{"compound": "Cu (copper)", "method": "r²SCAN", "electron-phonon interaction constant lambda": 0.126, "electron mean free path at 300 K [nm]": 39.63, "measured": "electron–phonon coupling constant 0.08 (femtosecond pump-probe reflectivity)"}
{"compound": "CNbW", "space_group": "Pmn21", "system": "on the lattice of VWC", "method": "PBEsol", "electron-phonon interaction constant lambda": 0.363, "electron mean free path at 300 K [nm]": 9.001}
{"compound": "Al3Lu", "space_group": "Pm-3m", "system": "on the lattice of ScAl3", "method": "PBEsol", "electron-phonon interaction constant lambda": 0.198, "electron mean free path at 300 K [nm]": 24.43}
{"compound": "fcc calcium metal", "system": "-1.5% biaxial strain in the (001) plane", "method": "r²SCAN", "remark": "doubtful", "electron-phonon interaction constant lambda": 0.127}